DFT results

| compound | system | method | remark | equilibrium charge state for any Fermi level position in the Ge gap [e] |
|---|---|---|---|---|
| oxygen vacancy near the interface of germanium (001) with Al2O3 | a-Al2O3 region, 0.4 Å from interface 1 (top face of Ge(001) facing Al2O3) | TASK | one site in one model; shallow levels aren't counted | 0.00 |